Calculated properties

Pt₃Cu gate electrode on a-HfO₂ by r²SCAN with HSE06 band edges (remark: a learned potential made the glass; doubtful) => hole barrier 2.97 eV
CoLa gate electrode on a-SiO₂ by r²SCAN with HSE06 band edges (remark: a learned potential made the glass; doubtful) => hole barrier 6.33 eV
Zr3Mg on amorphous SiO2 by r²SCAN with HSE06 band edges (remark: a learned potential made the glass; doubtful) => hole barrier 5.83 eV
Ir₃Al gate electrode on a-HfO₂ by r²SCAN with HSE06 band edges (remark: a learned potential made the glass; doubtful) => hole barrier 3.44 eV
Pt3Cu on amorphous HfSiO4 by r²SCAN with HSE06 band edges (remark: a learned potential made the glass; doubtful) => hole barrier 3.51 eV
Cd on amorphous HfSiO4 by r²SCAN with HSE06 band edges (remark: a learned potential made the glass; doubtful) => hole barrier 4.74 eV
PtTl gate electrode on a-HfO₂ by r²SCAN with HSE06 band edges (remark: a learned potential made the glass; doubtful) => hole barrier 3.63 eV
IrLu gate electrode on a-ZrO₂ by r²SCAN with HSE06 band edges (remark: a learned potential made the glass; doubtful) => hole barrier 4.26 eV